crystal	case	theory	average Cd–O_phenol distance [Å]	mean Cd–O(H2O) bond length [Å]	number of solute–H···OH₂ hydrogen bonds to the outer waters	no. of H-bonds accepted from outer H₂O
[Cd(C6H4O2)2(H2O)2]2- (solvent: water)	octahedral, singlet, ligand bound by 4 phenolic O; ligand, in any protonation state: catecholate	B3LYP-D4/C-PCM with 12 explicit outer waters	2.278	2.521	3	9